Task: estimate the HSE06+D3 result for carbon diselenide [P42/mnm] (external pressure of 2 GPa).
Answer: unit cell dimension a 5.205 Å, cell length c 5.857 Å, density 3.558 g/cm³, mean nearest-neighbour distance 1.681 Å and average distance from the Se site to its first coordination shell 1.681 Å

Q: What does GGA-PBEsol give for Ta3Au3Zn3Al2Ga [P-1]?
A: The average volume per atom is 15.7 Å³/atom.